Simulation summary

1. PtSiSb2 (P2_1/c, monoclinic): DFT (r2SCAN) density 8.34 g/cm³, energy above competing phases 49 meV/atom, cohesive energy 4.21 eV/atom, states at Fermi level 0.00 per eV per atom